* HfPtS2Se2, ultrathin sheet: LDA electron effective mass m* 0.38 mₑ
* ordered Hf0.75Zr0.25O2 (P-4m2), +0.8% equibiaxial strain in (110): PBE electron effective mass m* 1.01 mₑ
* orthorhombic La2TiO5: PBE electron effective mass m* 2.27 mₑ
* Na2LaYO4 (C2/m): PBEsol electron effective mass m* 0.45 mₑ
* MgF2 (Pa-3), at 20 GPa: r2SCAN electron effective mass m* 0.52 mₑ
* Hf2GeSiO8 (Cmm2), +5.4% shear strain between [001] and [100]: r2SCAN electron effective mass m* 0.75 mₑ
* Cd10SSe8Te (Cm): PBEsol (remark: doubtful: the gap is so narrow that the bands may be inverted) electron effective mass m* 0.05 mₑ
* Cu2InGaO4 (P-3m1), ε_[0001] = -2%, uniaxial: PBEsol electron effective mass m* 0.50 mₑ
* KLaHfO4 (P4/nmm), fixed KLaTiO4 cell: r2SCAN electron effective mass m* 0.97 mₑ
* CdAgPO4 (Cmcm): PBE electron effective mass m* 0.33 mₑ
* fluorite TiO2 (Fm-3m): r2SCAN electron effective mass m* 0.82 mₑ; vs observed: TiO2 (anatase, I41/amd): electron mass = 1 m_e (single crystal)
* Mg3InAlO6 (R3m): RPBE electron effective mass m* 0.35 mₑ
* MgZn4S4Se (R3m), ε_[0001] = +4.5%, uniaxial: PBEsol (remark: doubtful: the cell isn't fully relaxed) electron effective mass m* 0.15 mₑ
* ordered Ge0.5Si2.5N4 (Pm), sheared by +4.5% between the [010] and [001] axes: LDA electron effective mass m* 0.51 mₑ
* Al4SeS3 (P-3m1), P-3m1 order with 17% unlike pairs: r2SCAN electron effective mass m* 0.53 mₑ
* SnPI (Cm): PBE+D3 electron effective mass m* 0.23 mₑ
* CdCl2 (cadmium(II) chloride) (R-3m), +2% equibiaxial strain in (0001): PBE+D3 electron effective mass m* 0.38 mₑ
* WO3 (tungstic oxide) (Cmcm), ε_[001] = +2.4%, uniaxial: PBE electron effective mass m* 0.33 mₑ; vs observed: unstrained WO3 (P21/c): electron mass = 0.9 m_e (298 K, approximate value)
* InGaZnO4 (indium gallium zinc oxide) (R3m), ε_[0001] = +1.5%, uniaxial: PBE electron effective mass m* 0.19 mₑ; vs observed: unstrained InGaZnO4 (amorphous): electron mass = 0.34 m_e
* BaSrHfGeO6 (F-43m): r2SCAN electron effective mass m* 0.44 mₑ
* Ga3Sc2AlPN5 (P3), +4.5% equibiaxial strain in (11-20): LDA electron effective mass m* 0.48 mₑ
* ZnSiN2 (zinc silicon nitride) (P3m1): LDA (remark: doubtful) electron effective mass m* 0.34 mₑ
* Al4PAs2Sb (Pmm2): LDA electron effective mass m* 0.26 mₑ
* Ga2BP3 (Imm2), +3% biaxial strain in (001), no Poisson relaxation: RPBE electron effective mass m* 0.34 mₑ
* Li2MoO4 (Fd-3m): r2SCAN electron effective mass m* 2.38 mₑ
* Pb2BiTaO6 (Amm2), +1.12% shear strain between [001] and [100]: LDA electron effective mass m* 0.50 mₑ
* ordered GaP0.125As0.875 (Cm), sheared by +3.6% between the [001] and [010] axes: PBE (remark: doubtful: the gap is so narrow that the bands may be inverted) electron effective mass m* 0.02 mₑ
* 4H-carborundum, -1.6% equibiaxial strain in (11-20): PBE (remark: doubtful: the result may have an error that comes from the set-up or the analysis) electron effective mass m* 0.35 mₑ; vs observed: unstrained SiC (4H, P63mc): electron mass = 0.36 m_e (conductivity)
* Li2NbAsO6 (R3): PBEsol electron effective mass m* 1.10 mₑ
* ordered In0.5Sc0.5N (P3m1): PBEsol electron effective mass m* 0.20 mₑ
* O (oxygen) (P3_221): GLLB-SC (remark: doubtful) electron effective mass m* 5.57 mₑ
* BiSbSe3, ultrathin sheet, biaxial in-plane strain ε = +1.5%: LDA electron effective mass m* 0.10 mₑ